Simulation summary

Formula, Symmetry, Functional, Surface energy γ [J/m2]
monoclinic Ti₃TaN₂ (101) surface, No. 11, DFT-r2SCAN, 2.55